compound & functional & remark & Cu_W defect formation energy with chemical potentials from solid Cu and solid W [eV] & segregation energy relative to the equivalent site 5.1 Å below the surface (negative if this site is favored) [eV] \\
\hline
(112) slab of tetragonal WSi2 with one Cu atom substituted at the W site 3.1 Å below its Si-terminated surface & rev-vdW-DF2 & this method missed its lab check on pure metals & 1.87 & -0.46 \\